Calculated properties

indium monophosphide, substitutional O on the P site (O_P), charge 0, spin 1/2, about Td symmetry, nucleus: P with 4 In at 2.55 to 2.58 Å, 4.09 Å from the atom with the most spin, mean of 12 alike | r2SCAN on HSE06 geometries (remark: the isotropic part lacks core polarization) | isotropic component of the phosphorus-31 hyperfine tensor: 51.8 MHz | axial hyperfine parameter b of phosphorus-31 (with A∥ = a + 2b): 6.05 MHz
gallium monophosphide, phosphorus–gallium divacancy (V_P–V_Ga), charge +2, spin 1, about Cs symmetry, nucleus: P with 4 Ga at 2.36 to 2.37 Å, 3.89 Å from the atom with the most spin, mean of 2 alike | PBEsol on HSE06 geometries (remark: the isotropic part lacks core polarization; in a test radical the isotropic part was over 25% off the all-electron value) | isotropic component of the phosphorus-31 hyperfine tensor: 17.1 MHz | axial hyperfine parameter b of phosphorus-31 (with A∥ = a + 2b): 7.38 MHz